First-principles data

According to r2SCAN, F₂FeO₂Sb [C2/c] (at a pressure of 6 GPa) has a longest distance from Sb to its first shell of neighbours of 2.160 Å and a change in volume of -7.294 %.
According to PBE, a freestanding sheet of aluminum monophosphide has an electron affinity of 3.03 eV.